First-principles data

When HfTiSi (P-62m) is calculated with rev-vdW-DF2 (remark: doubtful: it includes the strain energy of another functional's geometry), the ΔHf is -0.80 eV atom⁻¹.

When a sheet of MnAsSe4 (C2/m) (1 layer) is calculated with r2SCAN+rVV10 (remark: doubtful: it includes the strain energy of another functional's geometry), the ΔHf is -0.26 eV atom⁻¹.

We ran WC on CsScHgF6 (P312) (remark: doubtful: it includes the strain energy of another functional's geometry) and found that its ΔHf is -2.85 eV atom⁻¹.

When NbTi2Te6 (C2/m) is calculated with MS-PBEl (remark: doubtful: it includes the strain energy of another functional's geometry), the ΔHf is -0.62 eV atom⁻¹.

We ran PBEsol on Sc2PdAg (P4/mmm) and found that its ΔHf is -0.60 eV atom⁻¹.

We ran MACE-MPA-0 (machine-learned potential) on Ti8Al2C3NO2 (Cm) and found that its ΔHf is -1.38 eV atom⁻¹.

When SrMgO2 (P3121) is calculated with LAK, the ΔHf is -2.92 eV atom⁻¹.

We ran PBEsol on Ge2Sb3O10 (C2/m) and found that its ΔHf is -1.42 eV atom⁻¹.

When CdHgGeSiP4 (I-4) is calculated with r2SCAN, the ΔHf is -0.14 eV atom⁻¹.

When ordered MoS1.2Se0.8 (Cm) is calculated with rVV10, the ΔHf is -0.82 eV atom⁻¹.

We ran r2SCAN+rVV10 on Sc3Ru2Co (P4/mmm) (remark: doubtful: it includes the strain energy of another functional's geometry) and found that its ΔHf is -0.47 eV atom⁻¹.

When BaSr8Ca4 (I4/m) is calculated with r2SCAN, the ΔHf is 0.02 eV atom⁻¹.

When MgSc2Br6 (C2/m) is calculated with MACE-MPA-0 (machine-learned potential) (remark: doubtful: it includes the strain energy of another functional's geometry), the ΔHf is -1.67 eV atom⁻¹.

We ran PBEsol+D3(BJ) on Sn5S6 (C2/m) (remark: doubtful: it includes the strain energy of another functional's geometry) and found that its ΔHf is -0.51 eV atom⁻¹.

We ran HSE06 on Ba4Ag4ZnCoO4Se4 (Cmmm) (remark: doubtful: it includes the strain energy of another functional's geometry) and found that its ΔHf is -1.52 eV atom⁻¹.

When K2Sn3Te5 (C2/m) is calculated with PET-MAD-S 1.6+D3(BJ) (machine-learned potential), the ΔHf is -0.60 eV atom⁻¹.

When Ga2AlP2Sb (Imm2) is calculated with HSE06, the ΔHf is -0.42 eV atom⁻¹.

We ran PET-OMAD-S (machine-learned potential) on Au2Ag3 (Fdd2) and found that its ΔHf is 0.00 eV atom⁻¹.

When Pd2InSb (P21/c) is calculated with N12 (remark: doubtful: it includes the strain energy of another functional's geometry), the ΔHf is -0.52 eV atom⁻¹.

We ran HSE06 on TiC2O6 (P21/c) and found that its ΔHf is -1.94 eV atom⁻¹.

When PdTl2Br5Cl (I4mm) is calculated with HSE06, the ΔHf is -0.69 eV atom⁻¹.

When Ge3Si3C8 (R3m) is calculated with PBEsol, the ΔHf is 0.34 eV atom⁻¹.

We ran PBEsol on Rh5Pt4 (I4/mmm) and found that its ΔHf is -0.02 eV atom⁻¹.

We ran PET-OMAD-S (machine-learned potential) on Zr4AsN3 (Pm-3m) and found that its ΔHf is -1.30 eV atom⁻¹.